First-principles data

gas-phase ion-pair process e⁻ + TiF(OH)₂ → TiF(OH)⁺ + OH⁻ + e⁻; CCSD(T)//ωB97X-D3(BJ) (remark: not checked against measurements); thermochemical threshold energy at 0 K: 10.84 eV
alpha-quartz SiO₂, Sn-F pair (Sn_{Si}–Fᵢ), charge 0, spin 1/2, about C1 symmetry, nucleus: F with 1 Sn at 2.02 Å and 1 O at 2.06 Å, part of the defect, 2.06 Å from the atom with the most spin; HSE06 hybrid DFT (remark: HSE06, which gave the structure, may spread the hole too far); net spin on the atom (in its Voronoi cell): 0.262 electrons; net s spin on the atom (in its PAW sphere): 0.004 electrons; net p spin on the atom (in its PAW sphere): 0.253 electrons
Ga-Y co-doped wurtzite AlN with 4.17% Ga and 4.17% Y on the cation sites, 0 GPa, Al₄₄Ga₂Y₂N₄₈ quasirandom supercell, single configuration; DFT (PBEsol); longitudinal sound speed along c at open circuit: 10.11 km/s
gallium–scandium co-doped tetragonal ZrO₂ (P42/nmc), on 6.25% and 6.25% of cation sites respectively, with 3.12% of O sites vacant as compensation, 0 GPa, Zr₂₈Ga₂Sc₂O₆₂ quasirandom supercell, single configuration; DFT-LDA (remark: the same calculation in r2SCAN+rVV10 missed its lab check); mean static permittivity (at fixed strain): 30.0; lowest principal static permittivity (at fixed strain): 28.4; middle principal static permittivity (at fixed strain): 29.8; highest principal static permittivity (at fixed strain): 31.7
gas-phase ion-pair formation e⁻ + EtSH → C2H5⁺ + SH⁻ + e⁻, parent molecule: ethanethiol; B2GP-PLYP-D3(BJ)//ωB97X-D3(BJ) (remark: not checked against measurements); thermochemical threshold energy at 0 K: 8.93 eV
the aqueous cleavage of the Sn-O bond of Sn(OH)3-OSn(OH)2CH3 (a cluster model of a tin-oxo resist) by HCl, 3 further explicit waters, etchant at 1 mol/L, its parts already together, a path on which the metal first binds the new group; r²SCAN-D4/SMD//B3LYP-D4 (remark: this method missed its lab check; the change with temperature is unreliable; the metal has fewer neighbors than in many solids, so may react far more easily than its film; the metal may hold too few waters; ωB97M-V's barriers on metals are below measured ones; forms with a further bridge, which can be much lower, were left out); log10 of the Eyring rate per bond in s⁻¹ (80 °C, 1 mol/L of preassociated etchant): 8.2
cubic zinc-blende GaN with 25% of the cations substituted by Sc, 0 GPa, Ga₃₆Sc₁₂N₄₈ quasirandom supercell, single configuration; DFT (PBEsol) (remark: not checked against measurements); energy relative to the wurtzite phase: 19.7 meV per formula unit
the aqueous cleavage of the Si-N bond of Si(NHSiH3)2F-NHSiH3 (a cluster model of silicon nitride) by water (helped by H2SO4), 3 further explicit waters, etchant at 1 mol/L, its parts already together, associative path; ωB97M-V/SMD//B3LYP-D4 (remark: this method missed its lab check; ωB97M-V's Si-N barriers are far below those from measured etch rates); Gibbs energy barrier at 25 °C (largest rise from the reactants or any minimum reached first, even off the path): 69.4 kJ/mol; log10 of the Eyring rate per bond in s⁻¹ (25 °C, 1 mol/L of preassociated etchant): 0.6
F-loss channel forming ZrF(NH₂)⁻ in DEA to gaseous ZrF₂(NH₂); r²SCAN-D4//ωB97X-D3(BJ) (remark: not checked against measurements); thermochemical threshold energy at 0 K: 6.44 eV
(111) face of bare gold, ordered monolayer of the thiol C2H6S (R-SH → RS* + ½ H2, R = ethyl), grafting density 5.49 molecules/nm², 2 per simulation cell; r²SCAN+rVV10 on rev-vdW-DF2 geometries (remark: not checked against measurements; without the herringbone reconstruction); work function of the uncoated surface: 5.28 eV
the reaction SiHOC(CH3)(CHC(CH3)(O))* → SiOC(CH3)(CHC(CH3)(O))* + H* on Ru(0001); rev-vdW-DF2 (remark: not checked against measurements); reaction energy (each species adsorbed separately): -0.18 eV
LaNiSn₂ (space group Cmcm), geometry optimized at the r²SCAN level, axis convention a < c < b; HSE06 + Boltzmann transport with a constant relaxation time (remark: the same calculation in r2SCAN missed its lab check on Hall coefficients for a constant mean free path); ordinary weak-field Hall coefficient at 295 K (negative if electron-like) (field along a): 7.46 ×10⁻¹⁰ m³/C; ordinary weak-field Hall coefficient at 295 K (negative if electron-like) (field along b): 0.139 ×10⁻¹⁰ m³/C; ordinary weak-field Hall coefficient at 295 K (negative if electron-like) (field along c): 2.05 ×10⁻¹⁰ m³/C; ordinary weak-field Hall coefficient at 295 K (negative if electron-like) (averaged over directions): 3.22 ×10⁻¹⁰ m³/C
gaseous Al(SiMe3)Cl2, name: dichloro(trimethylsilyl)aluminium; binary-encounter-Bethe (BEB) theory on Hartree-Fock orbitals with an ωB97M-V threshold (remark: not checked against measurements); total electron-impact ionization cross section at 70 eV: 20.6 Å²; total electron-impact ionization cross section at 100 eV: 19.7 Å²; total electron-impact ionization cross section at 200 eV: 15.1 Å²; total electron-impact ionization cross section at 500 eV: 8.62 Å²; total electron-impact ionization cross section at 1000 eV: 5.16 Å²
the reaction Ru(chd)(CO)2* → Ru(chd)(CO)* + CO* on Al-terminated RuAl(100), chd: 1,3-cyclohexadiene; rev-vdW-DF2 (remark: this method missed its lab check); activation barrier from the adsorbed reactant: 1.56 eV
CH₂OH* → CHOH* + H* on Pt(111); RPBE//rev-vdW-DF2; activation barrier from the adsorbed reactant: 0.65 eV
GaAs, interstitial F atom, defect charge of -1; HSE06 hybrid DFT; distance from F to Ga (the 4 nearest Ga): 2.32 Å; stretching force constant between F and Ga (the 4 nearest Ga): -1.0 eV/Å²; distance from F to As (the 6 nearest As): 2.90 Å; stretching force constant between F and As (the 6 nearest As): 1.8 eV/Å²
fluorinated wurtzite ZnO(101̄0) with 11.9 F/nm², ligand transfer F* + GeCl4 → Cl* + GeFCl3, which hands Cl to a top Zn atom (originally bonded to 4 F and 1 O), A = 1.34 nm² per surface cell; r²SCAN+rVV10 (remark: the surface is metastable, as it has a lower form); Bader charge of the reacting Zn atom at the transition state: 1.41 e; Bader charge of the reacting F atom at the transition state: -0.77 e; Bader charge of the reacting Ge atom at the transition state: 2.04 e; Bader charge of the reacting Cl atom at the transition state: -0.52 e
hydroxylated monoclinic HfO2(-111), with 2.3 terminal OH and 2.3 bridging OH per nm², band of the C-C stretch of CH bonded to two C (mixed with the bend of CH bonded to two C; the highest in wavenumber of 3 such; 2 modes per cell) at the reacting site after the step OH* + aniline → NHPh* + H2O, 1.3 nm² cell; rev-vdW-DF2 (remark: not checked against measurements; the product may have lower forms); infrared intensity (per cell, field normal to the surface): 20 km/mol
step AlF(ad) + H(ad) → HF(ad) + Al(ad) on the Rh (111) facet; harmonic transition-state theory on optB88-vdW//rev-vdW-DF2 (remark: the same calculation in rev-vdW-DF2 missed its lab check on barriers; only an estimate, as no saddle converged); log10 of the forward rate constant in s⁻¹ (200 °C, per site at unit coverages): -11.3; log10 of the forward rate constant in s⁻¹ (300 °C, per site at unit coverages): -6.9; log10 of the forward rate constant in s⁻¹ (400 °C, per site at unit coverages): -3.7; log10 of the backward rate constant in s⁻¹ (300 °C, per site at unit coverages): 12.6
the (311) twin boundary in rutile SnO2; HSE06 hybrid DFT (remark: not checked against measurements); grain boundary energy: 1.028 J/m²
In₂O₃ with an amorphous structure, In atom (with a share of the trapped electrons; neighbours O at 2.16, 2.20, 2.27 and 2.33 Å; nearest metal In at 2.85 Å; 4.42 Å from the defect) at interstitial H (charge -1; as a hydroxyl; nearest metals In at 2.2 Å, In at 2.4 Å, In at 2.5 Å, In at 3.0 Å and In at 3.4 Å); r2SCAN meta-GGA (remark: not checked against measurements; a learned potential made the glass; it may ionize in a larger cell; metals trap two of the electrons, and in HSE06 such forms are almost never as stable as charge +1; without the cell's charged background, about 0.2 eV higher per unit of positive charge; with the core hole its sign may differ); initial-state In 1s binding-energy shift (relative to its element's mean in the defect-free film): 0.26 eV; initial-state In 1s binding-energy shift (relative to the same atom without the defect): -0.04 eV
(Al, Nb)-codoped t-HfO₂ (P42/nmc) with dopants on 6.25% and 6.25% of cation sites, respectively, on a (001) polar-phase template at -2% epitaxial strain, in its own energetically favored orientation, one Hf₂₈Al₂Nb₂O₆₄ quasirandom configuration; DFT (PBEsol) (remark: not checked against measurements; the tetragonal cell is distorted, and is tetragonal only on average); shortest edge of the pseudocubic cell: 4.881 Å; middle edge of the pseudocubic cell: 5.126 Å; longest edge of the pseudocubic cell: 5.255 Å
low-density non-crystalline InGaZnO₄ (mass density 4.75 g/cm³), Ga atom (neighbours O at 1.79, 1.81, 1.84 and 1.84 Å; nearest metal In at 2.97 Å; 2.38 Å from the defect) at interstitial H (charge +1; as a hydroxyl; nearest metals Ga at 2.4 Å, Zn at 2.6 Å, Ga at 3.2 Å, In at 3.2 Å and Ga at 3.4 Å); HSE06 ΔSCF on r²SCAN geometries (remark: not checked against measurements; a learned potential made the glass; includes a lasting rearrangement of the glass; without the cell's charged background, about 0.2 eV higher per unit of positive charge); core-level Ga 2p binding-energy shift (relative to its element's mean in the defect-free film): -0.19 eV
Br adatom overlayer on Hf/N-terminated HfN(100), lateral cell area: 1.03 nm²; rev-vdW-DF2 (remark: lies above a mixture of thinner and denser layers in rev-vdW-DF2; the program warned about an electronic state); work function (6.8 per nm²): 5.38 eV; mean Bader charge per adsorbate (6.8 per nm²): -0.56 e
H/4H-SiC(0001) at a coverage of one H on every surface Si site, etch step (*C)SiH3 + H(g) → *C• + SiH4(g) (H• breaking the last Si-C back bond, from the Si side; once the site has reacted with 2 H2), 0.98 nm² slab model; HSE06-D3(BJ)//r²SCAN+rVV10 (remark: on the hexagonally stacked one of this polytype's two terraces; other bonds change too); calculated gap of the thin slab with its surface states (at the transition state): 1.66 eV
[Mn(H₂O)₆]²⁺ + C₄H₄O₆²⁻ = [Mn(C₄H₄O₆)(H₂O)₃] + 3 H₂O (aqueous), ligand, in any protonation state: L-tartrate; PBE0-D3(BJ)/SMD//B3LYP-D4 with no outer waters (remark: the same calculation in ωB97M-V/SMD missed its lab check; the method's mean absolute error on like measurements is 8.8 log units); log10 of the binding constant at 25 °C: 9.9
In-Ga-Zn oxide (amorphous, 5:1:6 metal atomic ratio), In atom (bonded to 5 O and 1 H; to 6 O without the defect; 1.93 Å from the defect) at an O vacancy holding one H (charge +1; as H on metal; the missing O was bonded to 1 In and 3 Zn; nearest metals Zn at 1.8 Å, In at 2.1 Å, Zn at 2.4 Å, Zn at 2.4 Å and In at 3.6 Å); LAK on r²SCAN geometries (remark: such values missed their lab check, which had only other elements; a learned potential made the glass); quadrupole coupling C_Q of ¹¹⁵In: 79 MHz
Mo((CH3)3CN)2(N(CH3)2)2 adsorbed on Si-terminated tetragonal MoSi2(112) precovered with 15.7 Si per nm², 1.65 nm² cell; rev-vdW-DF2 (remark: this method missed its lab check on clean surfaces; the surface itself rearranges; the layer rearranges into a lower form than its reference; the search may have missed a lower arrangement of the layer; the layer is metastable); adsorption energy (negative if bound): -2.78 eV
reaction [Co(C₂H₄NO₂)(H₂O)₄]⁺(aq) ⇌ [Co(C₂H₄NO₂)(OH)(H₂O)₃](aq) + H⁺(aq), ligand, in any protonation state: glycinate; r²SCAN-D4/SMD//B3LYP-D4 with no outer waters and a literature proton hydration energy (remark: the same calculation in ωB97M-V/SMD missed its lab check; the method's mean absolute error on like measurements is 4.0 log units); pKa at 25 °C: 11.0
Co(PF₂)(PF₃)* fragmentation step giving Co(PF₂)* + PF₃* on a CoAl(110) slab with an Al/Co mixed termination; harmonic transition-state theory on r²SCAN+rVV10//rev-vdW-DF2 (remark: the same calculation in rev-vdW-DF2 missed its lab check on barriers; the saddle has no imaginary mode on a rigid slab; the energy of spin polarization is rev-vdW-DF2's; may be too high, as its change with spin is borrowed; an earlier saddle may be higher; the slab's lower magnetic state isn't used); log10 of the forward rate constant in s⁻¹ (200 °C): 12.3; log10 of the forward rate constant in s⁻¹ (300 °C): 12.3; log10 of the forward rate constant in s⁻¹ (400 °C): 12.3
amorphous In-Ga-Zn oxide (In:Ga:Zn = 2:1:3), O atom (neighbours Ga at 1.80 Å (which has 4 O), In at 2.15 Å (5 O), In at 2.19 Å (5 O); 2.53 Å from the defect) at an O vacancy holding one H (charge +1; as H on metal; the missing O was bonded to 1 In, 2 Ga and 1 Zn; nearest metals Ga at 1.8 Å, Zn at 2.0 Å, Ga at 2.3 Å, In at 2.6 Å and In at 3.3 Å); r2SCAN meta-GGA (remark: such values missed their lab check; a learned potential made the glass); quadrupole coupling C_Q of ¹⁷O: 5.61 MHz; field-gradient asymmetry η: 0.47
a-Al₂O₃ with a surface OH coverage of 7.2 per nm², MoCl5 adsorbed on a full inhibitor layer of bis(dimethylamino)dimethylsilane (bound by SiMe2(NMe2)2 + H* → SiC4H12N* + C2H7N; 1.8 per nm²), slab cell with a surface area of 1.11 nm²; transition-state theory on r²SCAN+rVV10 (remark: not checked against measurements; it binds more strongly between the inhibitors; one patch of a glass that a learned potential made; the slab has a lower form; with estimated vibrations); Arrhenius activation energy of molecular desorption (400 °C): 0.53 eV; log10 of the prefactor of molecular desorption in s⁻¹ (400 °C): 16.5; log10 of the rate constant of molecular desorption in s⁻¹ (250 °C): 11.4; log10 of the rate constant of molecular desorption in s⁻¹ (400 °C): 12.6